DFT results

At the HSE06 level, Sc2Zn (Pnma) shows a theoretical bandgap of 0.00 eV.
At the r²SCAN+rVV10 level, a La3Pt2NiSn3(10-10) slab (P-62m) (13.1 Å film) shows a theoretical bandgap of 0.00 eV.
According to BEEF-vdW, a Pd3In2As(100) slab (Cmc2_1) (11.6 Å film) has a theoretical bandgap of 0.00 eV.
According to PBEsol, a (110) film of MgAgBi (about 12 Å thick, with Au for the outermost Ag) has a theoretical bandgap of 0.00 eV.
According to HSE06, SnF3 (Fm-3m) has a theoretical bandgap of 4.33 eV.
At the HSE06 level, Cd3Hg2STe4 (P1) shows a theoretical bandgap of 0.71 eV.
At the HSE06 level, NdH2O2Cl (P2_1/m) shows a theoretical bandgap of 5.36 eV.
According to PBEsol+DMFT, a Hf2NbAl(010) slab (Cmcm) (4.9 Å film) has a theoretical bandgap of 0.00 eV.
At the HSE06 level, LaAuAsH (P3m1) shows a theoretical bandgap of 0.83 eV.
At the HISS level, an ultrathin sheet of MnC2O6 (R-3) (4 layers) shows a theoretical bandgap of 3.90 eV.
At the rMS-RPBEl level, YAlC (Cmcm) shows a theoretical bandgap of 0.00 eV.
According to r2SCAN, a sheet of WReS4 (Pmmn) (1 layer) has a theoretical bandgap of 0.00 eV.